When a Ga vacancy near the interface of amorphous SiO2 on amorphous InGaZnO4 (model 2) (2.4 Å into the amorphous InGaZnO4 from interface 1) is calculated with TASK (remark: one site in one model; a metastable level in HSE06; the defect moves or rebonds away from this site; includes a wider rearrangement of the stack; the carrier is trapped on other atoms nearby; the same calculation in HSE06 missed its lab check), the (-1/-2) charge transition level above the a-InGaZnO4 VBM is 1.37 eV.